Simulation summary

Interstitial F in BN (F-43m) (charge +1) was studied in r2SCAN, where its on-site force constant of F (softest direction) equals 5.2 eV/Å², its on-site force constant of F (intermediate direction) equals 20.6 eV/Å² and its on-site force constant of F (stiffest direction) equals 76.8 eV/Å².